Calculated properties

Compound	Case	Theory	Remark	Thermodynamic charge-state transition energy (-2/-3) measured from the valence band top of 4H-SiC [eV]
V_Si-H complex near the interface of SiO2 on polar 4H-SiC faces	0.7 Å into the 4H-SiC from interface 1, the Si face, (0001), of 4H-SiC against SiO2	HISS	one site in one model; the same calculation in HSE06 missed its lab check	3.16